Calculated properties

HSE06 (partly with r²SCAN force constants) + T-matrix and Boltzmann transport predicts that Ga on C's site in 4H-SiC (space group P63mc) (4H polytype, hexagonal (h) C site, charge +2, 3 unpaired electrons, no free-carrier scattering, 1e20 defects/cm³) (remark: the same calculation in r2SCAN missed its lab check on dopants that give free carriers; the defect's scattering is probably a little low; leaves out scattering by the defect's spin or reorientation; from a small supercell, whose images affect the defect strongly) has a mean phonon-defect scattering rate (2 THz) of 0.92 ns⁻¹, a mean phonon-defect scattering rate (3 THz) of 13 ns⁻¹, a mean phonon-defect scattering rate (4 THz) of 600 ns⁻¹, a mean phonon-defect scattering rate (6 THz) of 54 ns⁻¹, a mean phonon-defect scattering rate (8 THz) of 120 ns⁻¹ and a mean phonon-defect scattering rate (12 THz) of 130 ns⁻¹.
PBEsol (partly with r²SCAN force constants) + T-matrix and Boltzmann transport gives a Sc substitutional on Al (Sc_Al) in w-aluminium nitride (charge q = 0, n_def = 1×10²⁰ cm⁻³) (remark: the same calculation in r2SCAN missed its lab check) a mean phonon-defect scattering rate (2 THz) of 0.44 ns⁻¹, a mean phonon-defect scattering rate (3 THz) of 3.1 ns⁻¹, a mean phonon-defect scattering rate (4 THz) of 19 ns⁻¹, a mean phonon-defect scattering rate (6 THz) of 140 ns⁻¹, a mean phonon-defect scattering rate (8 THz) of 60 ns⁻¹ and a mean phonon-defect scattering rate (12 THz) of 27 ns⁻¹.
PBEsol (partly with r²SCAN force constants) + T-matrix and Boltzmann transport gives Hf on Zn's site in ZnInGaO4 (space group R3m) (ordered model, charge +2, no free-carrier scattering, 1e20 defects/cm³) (remark: the same calculation in r2SCAN missed its lab check on dopants that give free carriers; the defect's scattering is probably a little low; the real, disordered material conducts heat much less well) a mean phonon-defect scattering rate (0.5 THz) of 0.032 ns⁻¹, a mean phonon-defect scattering rate (1 THz) of 0.59 ns⁻¹, a mean phonon-defect scattering rate (1.5 THz) of 4.0 ns⁻¹, a mean phonon-defect scattering rate (2 THz) of 27 ns⁻¹, a mean phonon-defect scattering rate (3 THz) of 62 ns⁻¹ and a mean phonon-defect scattering rate (4 THz) of 54 ns⁻¹.
r²SCAN + T-matrix and Boltzmann transport gives As on In's site in bixbyite In2O3 (space group Ia-3) (S6-symmetric In site, charge +2, no free-carrier scattering, 1e20 defects/cm³) (remark: this method missed its lab check on dopants that give free carriers; the defect's scattering is probably a little low) a mean phonon-defect scattering rate (0.5 THz) of 0.012 ns⁻¹, a mean phonon-defect scattering rate (1 THz) of 0.20 ns⁻¹, a mean phonon-defect scattering rate (1.5 THz) of 1.1 ns⁻¹, a mean phonon-defect scattering rate (2 THz) of 3.8 ns⁻¹, a mean phonon-defect scattering rate (3 THz) of 34 ns⁻¹ and a mean phonon-defect scattering rate (4 THz) of 77 ns⁻¹.
PBEsol (partly with r²SCAN force constants) + T-matrix and Boltzmann transport gives a Be substitutional on Hf (Be_Hf) in monoclinic hafnium dioxide (1E20 defects/cm3 of charge -2, Be shifted off its lattice site (interstitial-like, adjacent vacancy), phonon scattering by carriers not included) (remark: the same calculation in r2SCAN missed its lab check on dopants that give free carriers; the defect's scattering is probably a little low; the host's anharmonic force constants fit less well than usual) a mean phonon-defect scattering rate (1.5 THz) of 13 ns⁻¹, a mean phonon-defect scattering rate (2 THz) of 42 ns⁻¹, a mean phonon-defect scattering rate (3 THz) of 75 ns⁻¹, a mean phonon-defect scattering rate (4 THz) of 82 ns⁻¹, a mean phonon-defect scattering rate (6 THz) of 97 ns⁻¹ and a mean phonon-defect scattering rate (8 THz) of 90 ns⁻¹.
r²SCAN + T-matrix and Boltzmann transport predicts that substitutional Li (Li_Si) in diamond cubic elemental silicon (charge state -1, 2 unpaired electrons, free-carrier scattering neglected, defect concentration 1 × 10²⁰ cm⁻³) (remark: this method missed its lab check on dopants that give free carriers; leaves out scattering by the defect's spin or reorientation; rough, as its electronic state depends on the k-points; rough, as an atom is too loosely held to be harmonic) has a mean phonon-defect scattering rate (1 THz) of 9.8 ns⁻¹, a mean phonon-defect scattering rate (1.5 THz) of 22 ns⁻¹, a mean phonon-defect scattering rate (2 THz) of 39 ns⁻¹, a mean phonon-defect scattering rate (3 THz) of 290 ns⁻¹, a mean phonon-defect scattering rate (4 THz) of 150 ns⁻¹ and a mean phonon-defect scattering rate (6 THz) of 150 ns⁻¹.
HSE06 (partly with r²SCAN force constants) + T-matrix and Boltzmann transport predicts that Ca on Si's site in β-Si3N4 (space group P63/m) (charge -2, no free-carrier scattering, 1e20 defects/cm³) (remark: the same calculation in r2SCAN missed its lab check on dopants that give free carriers; the defect's scattering is probably a little low; this method makes the pure crystal's conductivity far too high) has a mean phonon-defect scattering rate (2 THz) of 9.3 ns⁻¹, a mean phonon-defect scattering rate (3 THz) of 260 ns⁻¹, a mean phonon-defect scattering rate (4 THz) of 200 ns⁻¹, a mean phonon-defect scattering rate (6 THz) of 260 ns⁻¹, a mean phonon-defect scattering rate (8 THz) of 210 ns⁻¹ and a mean phonon-defect scattering rate (12 THz) of 170 ns⁻¹.
PBEsol (partly with r²SCAN force constants) + T-matrix and Boltzmann transport predicts that a C substitutional on Sb (C_Sb) in cubic gallium(III) antimonide (1×10²⁰ cm⁻³ of defects in the -1 charge state, neglecting phonon-carrier scattering) (remark: the same calculation in r2SCAN missed its lab check on dopants that give free carriers; the defect's scattering is probably a little low; the host's gap nearly or wholly closes in this functional) has a mean phonon-defect scattering rate (0.5 THz) of 0.076 ns⁻¹, a mean phonon-defect scattering rate (1 THz) of 2.0 ns⁻¹, a mean phonon-defect scattering rate (1.5 THz) of 35 ns⁻¹, a mean phonon-defect scattering rate (2 THz) of 97 ns⁻¹ and a mean phonon-defect scattering rate (3 THz) of 62 ns⁻¹.
r²SCAN + T-matrix and Boltzmann transport gives substitutional Nb (Nb_C) in carbon (space group Fd-3m) (charge state -1, 2 unpaired electrons, free-carrier scattering neglected, defect concentration 1 × 10²⁰ cm⁻³) (remark: this method missed its lab check on dopants that give free carriers; leaves out scattering by the defect's spin or reorientation) a mean phonon-defect scattering rate (4 THz) of 17 ns⁻¹, a mean phonon-defect scattering rate (6 THz) of 220 ns⁻¹, a mean phonon-defect scattering rate (8 THz) of 43 ns⁻¹, a mean phonon-defect scattering rate (12 THz) of 70 ns⁻¹, a mean phonon-defect scattering rate (16 THz) of 160 ns⁻¹ and a mean phonon-defect scattering rate (24 THz) of 130 ns⁻¹.
HSE06 (partly with r²SCAN force constants) + T-matrix and Boltzmann transport gives a Sn substitutional on P (Sn_P) in zinc-blende indium(III) phosphide (space group F-43m) (1×10²⁰ cm⁻³ of defects in the -1 charge state, neglecting phonon-carrier scattering) (remark: the same calculation in r2SCAN missed its lab check on dopants that give free carriers; the defect's scattering is probably a little low) a mean phonon-defect scattering rate (0.5 THz) of 0.050 ns⁻¹, a mean phonon-defect scattering rate (1 THz) of 1.6 ns⁻¹, a mean phonon-defect scattering rate (1.5 THz) of 76 ns⁻¹, a mean phonon-defect scattering rate (2 THz) of 73 ns⁻¹ and a mean phonon-defect scattering rate (3 THz) of 50 ns⁻¹.
PBEsol (partly with r²SCAN force constants) + T-matrix and Boltzmann transport predicts that La on B's site in BN (space group F-43m) (neutral, 1e20 defects/cm³) (remark: the same calculation in r2SCAN missed its lab check; from a small supercell, whose images affect the defect strongly) has a mean phonon-defect scattering rate (3 THz) of 12 ns⁻¹, a mean phonon-defect scattering rate (4 THz) of 480 ns⁻¹, a mean phonon-defect scattering rate (6 THz) of 110 ns⁻¹, a mean phonon-defect scattering rate (8 THz) of 68 ns⁻¹, a mean phonon-defect scattering rate (12 THz) of 100 ns⁻¹ and a mean phonon-defect scattering rate (16 THz) of 140 ns⁻¹.
HSE06 (partly with r²SCAN force constants) + T-matrix and Boltzmann transport predicts that Sc on Ga's site in zinc-blende GaAs (space group F-43m) (neutral, 1e20 defects/cm³) (remark: the same calculation in r2SCAN missed its lab check; from a small supercell, whose images affect the defect strongly) has a mean phonon-defect scattering rate (0.5 THz) of 0.072 ns⁻¹, a mean phonon-defect scattering rate (1 THz) of 1.5 ns⁻¹, a mean phonon-defect scattering rate (1.5 THz) of 15 ns⁻¹, a mean phonon-defect scattering rate (2 THz) of 87 ns⁻¹, a mean phonon-defect scattering rate (3 THz) of 34 ns⁻¹ and a mean phonon-defect scattering rate (4 THz) of 2.9 ns⁻¹.
r²SCAN + T-matrix and Boltzmann transport predicts that Y on B's site in cubic BAs (space group F-43m) (neutral, Y relaxed off the site, like an interstitial beside a vacancy, 1e20 defects/cm³) (remark: this method missed its lab check) has a mean phonon-defect scattering rate (1.5 THz) of 1.6 ns⁻¹, a mean phonon-defect scattering rate (2 THz) of 8.8 ns⁻¹, a mean phonon-defect scattering rate (3 THz) of 150 ns⁻¹, a mean phonon-defect scattering rate (4 THz) of 130 ns⁻¹, a mean phonon-defect scattering rate (6 THz) of 97 ns⁻¹ and a mean phonon-defect scattering rate (8 THz) of 100 ns⁻¹.
PBEsol (partly with r²SCAN force constants) + T-matrix and Boltzmann transport predicts that an Y substitutional on Sn (Y_Sn) in cassiterite (stannic oxide) (1×10²⁰ cm⁻³ of defects in the -1 charge state, neglecting phonon-carrier scattering) (remark: the same calculation in r2SCAN missed its lab check on dopants that give free carriers; the defect's scattering is probably a little low) has a mean phonon-defect scattering rate (1.5 THz) of 0.63 ns⁻¹, a mean phonon-defect scattering rate (2 THz) of 18 ns⁻¹, a mean phonon-defect scattering rate (3 THz) of 34 ns⁻¹, a mean phonon-defect scattering rate (4 THz) of 24 ns⁻¹, a mean phonon-defect scattering rate (6 THz) of 65 ns⁻¹ and a mean phonon-defect scattering rate (8 THz) of 30 ns⁻¹.
PBEsol (partly with r²SCAN force constants) + T-matrix and Boltzmann transport gives substitutional Cu (Cu_Ge) in diamond-cubic germanium (space group Fd-3m) (1×10²⁰ cm⁻³ of defects in the -3 charge state, neglecting phonon-carrier scattering) (remark: the same calculation in r2SCAN missed its lab check on dopants that give free carriers; from a small supercell, whose images affect the defect strongly; the host's gap nearly or wholly closes in this functional; sensitive to a small gap between the defect's levels) a mean phonon-defect scattering rate (0.5 THz) of 0.11 ns⁻¹, a mean phonon-defect scattering rate (1 THz) of 2.2 ns⁻¹, a mean phonon-defect scattering rate (1.5 THz) of 31 ns⁻¹, a mean phonon-defect scattering rate (2 THz) of 99 ns⁻¹, a mean phonon-defect scattering rate (3 THz) of 58 ns⁻¹ and a mean phonon-defect scattering rate (4 THz) of 6.0 ns⁻¹.
HSE06 (partly with r²SCAN force constants) + T-matrix and Boltzmann transport predicts that an As substitutional on Zn (As_Zn) in B4 zinc(II) oxide (1×10²⁰ cm⁻³ of defects in the +3 charge state, neglecting phonon-carrier scattering) (remark: the same calculation in r2SCAN missed its lab check on dopants that give free carriers; the defect's scattering is probably a little low) has a mean phonon-defect scattering rate (1.5 THz) of 6.5 ns⁻¹, a mean phonon-defect scattering rate (2 THz) of 59 ns⁻¹, a mean phonon-defect scattering rate (3 THz) of 130 ns⁻¹ and a mean phonon-defect scattering rate (4 THz) of 120 ns⁻¹.
PBEsol (partly with r²SCAN force constants) + T-matrix and Boltzmann transport gives a Ga substitutional on Zr (Ga_Zr) in baddeleyite (zirconium oxide) (1×10²⁰ cm⁻³ of defects in the -1 charge state, neglecting phonon-carrier scattering) (remark: the same calculation in r2SCAN missed its lab check on dopants that give free carriers; the defect's scattering is probably a little low; the host's anharmonic force constants fit less well than usual) a mean phonon-defect scattering rate (1.5 THz) of 2.3 ns⁻¹, a mean phonon-defect scattering rate (2 THz) of 8.5 ns⁻¹, a mean phonon-defect scattering rate (3 THz) of 79 ns⁻¹, a mean phonon-defect scattering rate (4 THz) of 87 ns⁻¹, a mean phonon-defect scattering rate (6 THz) of 79 ns⁻¹ and a mean phonon-defect scattering rate (8 THz) of 110 ns⁻¹.
PBEsol (partly with r²SCAN force constants) + T-matrix and Boltzmann transport gives a Ti substitutional on Al (Ti_Al) in B3 aluminium phosphide (1×10²⁰ cm⁻³ of defects in the +1 charge state, neglecting phonon-carrier scattering) (remark: the same calculation in r2SCAN missed its lab check on dopants that give free carriers; the defect's scattering is probably a little low) a mean phonon-defect scattering rate (1 THz) of 0.28 ns⁻¹, a mean phonon-defect scattering rate (1.5 THz) of 1.7 ns⁻¹, a mean phonon-defect scattering rate (2 THz) of 6.9 ns⁻¹, a mean phonon-defect scattering rate (3 THz) of 110 ns⁻¹, a mean phonon-defect scattering rate (4 THz) of 86 ns⁻¹ and a mean phonon-defect scattering rate (6 THz) of 56 ns⁻¹.
r²SCAN + T-matrix and Boltzmann transport predicts that an As substitutional on Ga (As_Ga) in corundum-type gallia (charge q = 0, n_def = 1×10²⁰ cm⁻³) (remark: this method missed its lab check) has a mean phonon-defect scattering rate (1.5 THz) of 2.0 ns⁻¹, a mean phonon-defect scattering rate (2 THz) of 10 ns⁻¹, a mean phonon-defect scattering rate (3 THz) of 140 ns⁻¹, a mean phonon-defect scattering rate (4 THz) of 80 ns⁻¹, a mean phonon-defect scattering rate (6 THz) of 40 ns⁻¹ and a mean phonon-defect scattering rate (8 THz) of 59 ns⁻¹.
PBEsol (partly with r²SCAN force constants) + T-matrix and Boltzmann transport predicts that a Ru substitutional on Ga (Ru_Ga) in wurtzite gallium(III) nitride (1×10²⁰ cm⁻³ of defects in the +1 charge state, neglecting phonon-carrier scattering) (remark: the same calculation in r2SCAN missed its lab check on dopants that give free carriers; the defect's scattering is probably a little low; from a small supercell, whose images affect the defect strongly) has a mean phonon-defect scattering rate (1 THz) of 0.038 ns⁻¹, a mean phonon-defect scattering rate (1.5 THz) of 0.25 ns⁻¹, a mean phonon-defect scattering rate (2 THz) of 1.2 ns⁻¹, a mean phonon-defect scattering rate (3 THz) of 57 ns⁻¹, a mean phonon-defect scattering rate (4 THz) of 61 ns⁻¹ and a mean phonon-defect scattering rate (6 THz) of 37 ns⁻¹.
r²SCAN + T-matrix and Boltzmann transport gives a Cu substitutional on Mg (Cu_Mg) in B1 magnesia (1×10²⁰ cm⁻³ of defects in the -1 charge state, neglecting phonon-carrier scattering) (remark: this method missed its lab check on dopants that give free carriers; the defect's scattering is probably a little low) a mean phonon-defect scattering rate (2 THz) of 1.3 ns⁻¹, a mean phonon-defect scattering rate (3 THz) of 180 ns⁻¹, a mean phonon-defect scattering rate (4 THz) of 52 ns⁻¹, a mean phonon-defect scattering rate (6 THz) of 29 ns⁻¹, a mean phonon-defect scattering rate (8 THz) of 69 ns⁻¹ and a mean phonon-defect scattering rate (12 THz) of 100 ns⁻¹.
r²SCAN + T-matrix and Boltzmann transport gives Co on Al's site in α-Al2O3 (space group R-3c) (charge -1, 3 unpaired electrons, no free-carrier scattering, 1e20 defects/cm³) (remark: this method missed its lab check on dopants that give free carriers; the defect's scattering is probably a little low; leaves out scattering by the defect's spin or reorientation) a mean phonon-defect scattering rate (2 THz) of 0.26 ns⁻¹, a mean phonon-defect scattering rate (3 THz) of 1.8 ns⁻¹, a mean phonon-defect scattering rate (4 THz) of 10 ns⁻¹, a mean phonon-defect scattering rate (6 THz) of 140 ns⁻¹, a mean phonon-defect scattering rate (8 THz) of 99 ns⁻¹ and a mean phonon-defect scattering rate (12 THz) of 110 ns⁻¹.
PBEsol (partly with r²SCAN force constants) + T-matrix and Boltzmann transport gives a Cr substitutional on Be (Cr_Be) in wurtzite beryllia (space group P63mc) (charge state -1, 5 unpaired electrons, free-carrier scattering neglected, defect concentration 1 × 10²⁰ cm⁻³) (remark: the same calculation in r2SCAN missed its lab check on dopants that give free carriers; the defect's scattering is probably a little low; leaves out scattering by the defect's spin or reorientation) a mean phonon-defect scattering rate (3 THz) of 11 ns⁻¹, a mean phonon-defect scattering rate (4 THz) of 430 ns⁻¹, a mean phonon-defect scattering rate (6 THz) of 58 ns⁻¹, a mean phonon-defect scattering rate (8 THz) of 70 ns⁻¹, a mean phonon-defect scattering rate (12 THz) of 130 ns⁻¹ and a mean phonon-defect scattering rate (16 THz) of 150 ns⁻¹.